| Crystal | Space group | Theory | Lowest optical phonon at the zone centre (negative if imaginary) [cm⁻¹] |
|---|---|---|---|
| Fe$_3$MnPtNi | P3m1 | MACE-MPA-0 (machine-learned potential) | 80.43 |